crystal; space group; functional; volume [Å³/atom]
Y2HfN3; P-3m1; SevenNet-l3i5 (machine-learned potential); 13.5
triclinic ordered CdAs1.75P0.25; P1; r2SCAN; 27.0